{"formula": "MoCr5Li3F18", "sg": "P321, trigonal", "xc": "r2SCAN+U", "formation energy [eV per atom]": -2.92}
{"formula": "Cu2CsI3", "sg": "Cmcm, orthorhombic", "xc": "DFT (r2SCAN)", "formation energy [eV per atom]": -0.74}
{"formula": "Mn3NaO6", "sg": "P1, triclinic", "xc": "DFT (PBE)", "formation energy [eV per atom]": -1.69}
{"formula": "Ni4Li3F18", "sg": "P321, trigonal", "xc": "r2SCAN+U", "formation energy [eV per atom]": -1.95}
{"formula": "Mn2CsCl6", "sg": "P21/m, monoclinic", "xc": "r2SCAN+rVV10", "formation energy [eV per atom]": -1.72}
{"formula": "K2SO4", "sg": "P63mc, hexagonal", "xc": "DFT (PBE)", "formation energy [eV per atom]": -1.84, "measured": "K2SO4 (Pnma): formation enthalpy -1434 kJ/mol, or -2.123 eV/atom (298 K)"}
{"formula": "MnRa2SiO6", "sg": "P-3m1, trigonal", "xc": "r2SCAN+U", "formation energy [eV per atom]": -2.77}
{"formula": "InPdScLi", "sg": "F-43m, cubic", "xc": "DFT (PBE)", "formation energy [eV per atom]": -0.63}